Computed values

* TiHfPb$_{2}$O$_{6}$ [#146]: r2SCAN volume 13 Å^3/atom
* TiMgB$_{4}$(111) surface [#47]: r2SCAN surface energy 2.5 J/m²
* MoWTiO$_{8}$ [#4]: HSE06, on the structure from r2SCAN+rVV10, of the electrons alone, at long wavelengths birefringence Δn calculated with HSE06 0.189, n$_{HSE06}$ 2.338
* Hf$_{4}$AsN$_{4}$Br$_{2}$ [#194]: r2SCAN+D4 magnetization M 0.0 μ_B/atom
* AlZnHgCuS$_{4}$(101) surface [#82]: r2SCAN+rVV10 surface energy 0.6 J/m²
* L12 Ni$_{3}$Ti [#221]: r2SCAN shear modulus of elasticity 107 GPa, elastic modulus 276 GPa
* AlZnNi$_{2}$ [#225]: Meep, on r2SCAN wire-grid polarizer extinction ratio at 365 nm 17.8 dB, TM transmittance of the wire-grid polarizer at 365 nm 69 %
* PtTeSe [P3m1], spin-orbit: if heavy: the Boltzmann equation for a metal (on r2SCAN's electron-phonon coupling, with PBEsol's spin-orbit correction) ρ$_{el}$-ph (T = 300 K, lowest-resistivity direction) 50.08 μΩ cm, ratio of the resistivity along the least conductive direction to that along the most conductive 1.06, r2SCAN Drude scattering time τ of electrons at 300 K, including any SOC correction 15.6 fs, electrical resistivity of a square nanowire 8 nm wide at 300 K (r2SCAN, with any SOC correction) 89.4 μΩ cm
* Mo$_{4}$Ga$_{3}$Se$_{11}$ [#150]: HSEsol volume 23 Å^3/atom
* FeSb$_{2}$ (iron diantimonide) [#58], (001) slab: r2SCAN surface energy 0.9 J/m²
* VCuO$_{2}$ [#166], temperature: 300: Boltzmann equation in PET-OMat, on a structure that the potential relaxed and DFT didn't proportion of lattice thermal conductivity due to interband phonon tunnelling at 300 K (Boltzmann transport, machine-learned interatomic potential) 1.15 %, 4ph share of the total scattering rate of heat-carrying phonons at 300 K (phonon BTE with an ML potential) 18.7 %, Λ at κ$_{cum}$/κ$_{L}$ = 0.5 (MLP-based phonon BTE, 300 K) 17.9 nm, lattice thermal conductivity along the a axis at 300 K from the Boltzmann transport equation with a machine learning interatomic potential 13.01 W/(m·K), BTE-calculated LTC along the b axis at 300 K using a machine-learning force field (MLFF) 13.01 W/(m·K), κ$_{L}$,c(300 K) from MLIP + phonon BTE 23.55 W/(m·K)
* Be$_{3}$As$_{2}$Se$_{2}$ [#141]: r2SCAN magnetization M 0.0 μ_B/atom